{"compound": "low-density a-InGaZnO4 (ρ = 5.53 g/cm³)", "system": "O atom (bonded to 1 In and 2 Ga; 2.97 Å from the defect) at interstitial H (charge +1; as a hydroxyl; nearest metals In at 2.6 Å, Zn at 2.7 Å, In at 2.8 Å, Ga at 3.0 Å and In at 3.1 Å)", "method": "HSE06 on r²SCAN geometries", "remark": "such values missed their lab check; a learned potential made the glass", "¹⁷O quadrupolar coupling constant C_Q [MHz]": 6.21}